WC predicts that a neutral germanium vacancy (site 4 of 7) in Ge7Si5 [P3m1, no. 156] (48-atom simulation cell) (remark: doubtful: the moment doesn't fit the electron count, so bands are partly filled on this k-mesh) has a net magnetic moment of the simulation cell (spin only) of 0.664 μ_B and a largest atomic spin magnetic moment of 0.309 μ_B.

DFT (PBEsol) predicts that a substitutional bismuth impurity at the tellurium site (site 3 of 4) in Cd3SeTe2 [P3m1, no. 156] (1 out of 12) (remark: doubtful: the moment doesn't fit the electron count, so bands are partly filled on this k-mesh) has a net magnetic moment of the simulation cell (spin only) of 0.556 μ_B and a largest atomic spin magnetic moment of 0.126 μ_B.

DFT (PBEsol) predicts that a neutral interstitial oxygen atom in KFeCl4 [P21/c, no. 14] (24-atom simulation cell) has a net magnetic moment of the simulation cell (spin only) of 20 μ_B and a largest atomic spin magnetic moment of 3.721 μ_B.

DFT (PBEsol) gives a substitutional tantalum impurity at the zirconium site in ZrVF6 [I4/mmm, no. 139] (1 out of 4) a net magnetic moment of the simulation cell (spin only) of 1 μ_B and a largest atomic spin magnetic moment of 2.058 μ_B.

r²SCAN+rVV10 gives a substitutional indium impurity at the tungsten site in WMoSe3Te [P3m1, no. 156] (1 out of 4) (remark: doubtful) a net magnetic moment of the simulation cell (spin only) of 0.124 μ_B and a largest atomic spin magnetic moment of 0.033 μ_B.

PBEsol+D3 predicts that Cl substituting for O (site 3 of 3) in a sheet of SbAsO4 (1 in 16) has a net magnetic moment of the simulation cell (spin only) of 1 μ_B and a largest atomic spin magnetic moment of 0.320 μ_B.

DFT (PBE) predicts that a neutral interstitial copper atom in hexagonal CsMgCl3 [P63/mmc, no. 194] (30-atom simulation cell) has a net magnetic moment of the simulation cell (spin only) of 1 μ_B and a largest atomic spin magnetic moment of 0.267 μ_B.

DFT (PBE) predicts that a neutral Si vacancy (site 2 of 2) in GeSi3O8 [Cmmm] (24-atom cell) (remark: doubtful: the moment doesn't fit the electron count, so bands are partly filled on this k-mesh) has a net magnetic moment of the simulation cell (spin only) of 3.096 μ_B and a largest atomic spin magnetic moment of 0.491 μ_B.

WC predicts that a substitutional phosphorus impurity at the selenium site in Bi2O2Se [I4/mmm, no. 139] (1 out of 5) (remark: doubtful) has a net magnetic moment of the simulation cell (spin only) of 1 μ_B.

r²SCAN+D3(BJ) predicts that a neutral Sc vacancy (site 1 of 3) in YSc3AlN5 [Cm] (50-atom cell) (remark: doubtful: the moment doesn't fit the electron count, so bands are partly filled on this k-mesh) has a net magnetic moment of the simulation cell (spin only) of 2.02 μ_B and a largest atomic spin magnetic moment of 0.594 μ_B.

PBE+D3(BJ) predicts that a substitutional carbon impurity at the nitrogen site (site 2 of 2) in beta-Si3N4 (1 out of 24) has a net magnetic moment of the simulation cell (spin only) of 1 μ_B and a largest atomic spin magnetic moment of 0.384 μ_B.

DFT-LDA gives a neutral Li vacancy (site 1 of 2) in Li2TaNbS6 [R3] (30-atom cell) (remark: doubtful) a net magnetic moment of the simulation cell (spin only) of 0.113 μ_B and a largest atomic spin magnetic moment of 0.012 μ_B.

RPBE predicts that a neutral Mg vacancy (site 2 of 3) in Mg5CdO6 [C2/m] (24-atom cell) has a net magnetic moment of the simulation cell (spin only) of 2 μ_B and a largest atomic spin magnetic moment of 0.162 μ_B.

DFT (PBEsol) gives a neutral germanium vacancy (site 4 of 4) in ordered Ge0.8Si0.2 [C2/m, no. 12] (30-atom simulation cell) (remark: doubtful) a net magnetic moment of the simulation cell (spin only) of 0.197 μ_B and a largest atomic spin magnetic moment of 0.019 μ_B.

r²SCAN+D3(BJ) predicts that In5SiGa2Te2Se6 [P3m1, no. 156] (closely spaced impurity pair) has a net magnetic moment of the simulation cell (spin only) of 0.039 μ_B and a largest atomic spin magnetic moment of 0.007 μ_B.

r²SCAN+rVV10 predicts that a neutral zinc antisite on the silicon site in ZnSiO3 [C2/m, no. 12] (30-atom simulation cell) has a net magnetic moment of the simulation cell (spin only) of 1.903 μ_B and a largest atomic spin magnetic moment of 0.348 μ_B.